DFT results

SevenNet-0 (machine-learned potential) predicts that AlCa₂F₈ [C2/m] (+3% shear deformation between [100] and [010]) has an E_strained − E_unstrained of 0.329 meV atom⁻¹ and a shearing stress of 0.295 GPa. MACE-MPA-0 (machine-learned potential) predicts that PbGe8Si3 [P3m1] (+0.75% shear strain between [1-100] and [11-20]) has an E_strained − E_unstrained of 0.149 meV atom⁻¹ and a shearing stress of 0.268 GPa. rigid-ion Morse (force field) gives cubic perovskite SrSiO₃ (uniaxial strain ∥ [110]: +3%) an E_strained − E_unstrained of 5.961 meV atom⁻¹ and an applied uniaxial stress (σ > 0 for tension) of 5.957 GPa. PET-OMat-S (machine-learned potential) predicts that anhydrite (CaSO₄) [Cmcm] (uniaxial strain ∥ [100]: +0.8%) has an E_strained − E_unstrained of 0.244 meV atom⁻¹ and an applied uniaxial stress (σ > 0 for tension) of 0.756 GPa. BEEF-vdW predicts that GaSb3Se4Te2 [R3m] (+0.8% biaxial strain in the (0001) plane) has an E_strained − E_unstrained of 0.846 meV atom⁻¹ and a ⟨σ_∥⟩ (tension positive) of 0.586 GPa. SCAN+rVV10 gives SrBi2O6 [P-31m] (+1.5% biaxial strain in the (10-10) plane) an E_strained − E_unstrained of 2.122 meV atom⁻¹ and a ⟨σ_∥⟩ (tension positive) of 1.663 GPa. MS2 gives CaSr₂BaO₄ [Cmmm] ((001)-plane biaxial strain: -2.4%, cell clamped out of plane) an E_strained − E_unstrained of 14.91 meV atom⁻¹ and a ⟨σ_∥⟩ (tension positive) of -5.866 GPa. vdW-DF-cx gives Ge₂As₂Te₅ [P-3m1] (uniaxial strain ∥ [11-20]: -1.5%) an E_strained − E_unstrained of 1.425 meV atom⁻¹ and an applied uniaxial stress (σ > 0 for tension) of -1.131 GPa. DFT (PBEsol) predicts that BiMgO₃ [R-3] ((10-10)-plane biaxial strain: +2%, cell clamped out of plane) has an E_strained − E_unstrained of 9.175 meV atom⁻¹ and a ⟨σ_∥⟩ (tension positive) of 5.180 GPa. mBEEF predicts that K2Li2SeTe [P4mm] (-1.2% uniaxial strain along [110]) has an E_strained − E_unstrained of 0.827 meV atom⁻¹ and an applied uniaxial stress (σ > 0 for tension) of -0.702 GPa. PET-OMat-S (machine-learned potential) predicts that Ca2Ta2O7 [Fd-3m] (-1.5% uniaxial strain along [111]) has an E_strained − E_unstrained of 2.433 meV atom⁻¹ and an applied uniaxial stress (σ > 0 for tension) of -3.925 GPa. r2SCAN+rVV10 predicts that hexagonal graphite (C) (+2% uniaxial deformation along [1-100], cell otherwise fixed) has an E_strained − E_unstrained of 11.67 meV atom⁻¹ and an applied uniaxial stress (σ > 0 for tension) of 21.08 GPa. PET-MAD-S 1.6 (machine-learned potential) predicts that In2Al3PAs4 [I-4m2] (+3.6% shear strain between [001] and [100]) has an E_strained − E_unstrained of 4.560 meV atom⁻¹ and a shearing stress of 1.662 GPa. MACE-MPA-0+D3(BJ) (machine-learned potential) gives Sr2AlNbO6 [I4/m] (-2.4% uniaxial strain along [110]) an E_strained − E_unstrained of 5.465 meV atom⁻¹ and an applied uniaxial stress (σ > 0 for tension) of -6.263 GPa. DFT (PBEsol) gives Al2BP2As [I-4m2] (+2% uniaxial strain along [100]) an E_strained − E_unstrained of 3.166 meV atom⁻¹ and an applied uniaxial stress (σ > 0 for tension) of 2.804 GPa. r2SCAN+SOC gives Sn₂CdPbSe₄ [P2/m] (+1.5% uniaxial deformation along [100], cell otherwise fixed) an E_strained − E_unstrained of 1.533 meV atom⁻¹ and an applied uniaxial stress (σ > 0 for tension) of 1.205 GPa. MS-B86bl gives CuCsC₂ [P4₂/mmc] (uniaxial strain ∥ [110]: -0.75%) an E_strained − E_unstrained of 0.039 meV atom⁻¹ and an applied uniaxial stress (σ > 0 for tension) of -0.037 GPa. DFT (r2SCAN) predicts that stannite SnZnCu₂S₄ (uniaxial strain ∥ [100]: +2.25%) has an E_strained − E_unstrained of 1.666 meV atom⁻¹ and an applied uniaxial stress (σ > 0 for tension) of 1.225 GPa. DFT (r2SCAN) predicts that BaSrO4 [Cmmm] (+1% biaxial strain in the (100) plane) has an E_strained − E_unstrained of 1.477 meV atom⁻¹ and a ⟨σ_∥⟩ (tension positive) of 1.524 GPa. MS0 predicts that ZnAgPO₄ [I-4] ((001)-plane biaxial strain: +1.6%, cell clamped out of plane) has an E_strained − E_unstrained of 3.458 meV atom⁻¹ and a ⟨σ_∥⟩ (tension positive) of 2.592 GPa. MACE-MPA-0 (machine-learned potential) predicts that NiWTi₂ [Fm-3m] (uniaxial strain ∥ [001]: +1%) has an E_strained − E_unstrained of 0.753 meV atom⁻¹ and an applied uniaxial stress (σ > 0 for tension) of 1.627 GPa. DFT (r2SCAN) predicts that La4O4TeS [Cmmm] (+0.8% biaxial strain in the (100) plane) has an E_strained − E_unstrained of 1.223 meV atom⁻¹ and a ⟨σ_∥⟩ (tension positive) of 1.138 GPa. DFT (r2SCAN) predicts that Zn3PI3 [Pm] (-3.6% uniaxial strain along [100], other dimensions held) has an E_strained − E_unstrained of 8.603 meV atom⁻¹ and an applied uniaxial stress (σ > 0 for tension) of -2.642 GPa. PET-OMat-S (machine-learned potential) predicts that AlIn₂Ir₃ [P4/mmm] ((001) biaxial strain, ε = +1.2%) has an E_strained − E_unstrained of 2.772 meV atom⁻¹ and a ⟨σ_∥⟩ (tension positive) of 2.312 GPa. PET-OMAD-S+D3(BJ) (machine-learned potential) predicts that β-Ga2Se3 [Cc] (+1.6% biaxial strain in the (001) plane) has an E_strained − E_unstrained of 3.157 meV atom⁻¹ and a ⟨σ_∥⟩ (tension positive) of 1.325 GPa. PET-OMat-S (machine-learned potential) gives ordered Hf₀.₅Zr₀.₅Mn₂ [F-43m] (uniaxial strain ∥ [110]: -1%) an E_strained − E_unstrained of 0.395 meV atom⁻¹ and an applied uniaxial stress (σ > 0 for tension) of -0.848 GPa. DFT (PBEsol) predicts that HP-clinoenstatite MgSiO₃ ((001) biaxial strain, ε = -1.5%) has an E_strained − E_unstrained of 3.384 meV atom⁻¹ and a ⟨σ_∥⟩ (tension positive) of -3.697 GPa. PET-OMat-S (machine-learned potential) predicts that HgRb₂GeSe₄ [I-42m] ((100)-plane biaxial strain: -1.5%, cell clamped out of plane) has an E_strained − E_unstrained of 2.327 meV atom⁻¹ and a ⟨σ_∥⟩ (tension positive) of -0.818 GPa. vdW-DF-cx gives Ruddlesden-Popper Sr2TiO4 [I4/mmm] (+2.4% shear strain between [110] and [001]) an E_strained − E_unstrained of 1.733 meV atom⁻¹ and a shearing stress of 1.713 GPa. PET-OMat-S (machine-learned potential) predicts that chi-Co₃W ((0001)-plane biaxial strain: -3%, cell clamped out of plane) has an E_strained − E_unstrained of 44.77 meV atom⁻¹ and a ⟨σ_∥⟩ (tension positive) of -22.67 GPa. r2SCAN+rVV10 predicts that Cu₂BaGeSe₄ [I222] ((001)-plane biaxial strain: +1.5%, cell clamped out of plane) has an E_strained − E_unstrained of 3.322 meV atom⁻¹ and a ⟨σ_∥⟩ (tension positive) of 1.355 GPa. EAM (force field) predicts that L10 NiFe [P4/mmm] (+3% uniaxial strain along [100]) has an E_strained − E_unstrained of 5.066 meV atom⁻¹ and an applied uniaxial stress (σ > 0 for tension) of 4.467 GPa.